Simulation summary

tetragonal RbMgP (space group P4/nmm) by GGA-PBE → density 2.85 g/cm³, energy above competing phases -125 meV/atom, cohesive energy 2.55 eV/atom
tetragonal La₂SbO₂ (space group I4/mmm) by HSE → density 6.25 g/cm³, energy above competing phases 27 meV/atom